TiTaCo<sub>3</sub>Cu (space group R3m), Sc substitutional on Ti, on 1 of 4 sublattice sites | optB88-vdW (remark: doubtful: it includes the strain energy of another functional's geometry) | substitution energy: -0.2 eV
Rb<sub>3</sub>K<sub>5</sub>Pd<sub>4</sub>S<sub>4</sub>Se<sub>4</sub> (space group P1) | mBEEF (remark: doubtful: it includes the strain energy of another functional's geometry) | formation energy: -1.0 eV/atom
K3Cl2I (space group P-3m1), (11-20) surface, 4.6 Å film | HSE06 | calculated band gap: 4.8 eV
Cs3Ag3As2 (space group R-3m) | r2SCAN | volume: 33 Å³/atom
MgGa<sub>2</sub>SnN<sub>4</sub> (space group I-42m), vanadium substitutional on Sn, on 1 of 4 sublattice sites | r2SCAN (remark: doubtful) | net spin moment of the cell: 0.998 μB
MnTeMoO6 (space group P21212), sheet, 1 layer | HSE03 (remark: not the ground state) | electron affinity: 4.6 eV
MgPtPd<sub>2</sub> (space group P4/mmm) | HSE06 | density of states within about 0.4 eV of the Fermi level: 0.587 states/eV per atom
Ca<sub>6</sub>SnO<sub>8</sub> (space group Fm-3m), Ga substitutional on Sn, on 1 of 4 sublattice sites | PBEsol | net spin moment of the cell: 0.994 μB | largest spin moment on one atom: 0.088 μB
La6Bi3SbTe2 (space group C2/m), neutral La vacancy (next to 3 Bi and 3 Te), 36-atom cell | r2SCAN | density of states within about 0.4 eV of the Fermi level: 0.268 states/eV per atom
UMoC<sub>2</sub> (space group Pnma), W substitutional on Mo, x_W = 25% | PBEsol | density of states within about 0.4 eV of the Fermi level: 0.923 states/eV per atom
Sc3Zn4Al2 (space group C2/m), (001) surface, 7.3 Å film | HSE06 | density of states within about 0.2 eV of the Fermi level: 0.480 states/eV per atom
SrMgZn2Ge2, (11-20) film, about 9 Å thick (on the ordered crystal's own axes), with Ag for the outermost Zn | PBEsol | density of states within about 0.2 eV of the Fermi level: 0.444 states/eV per atom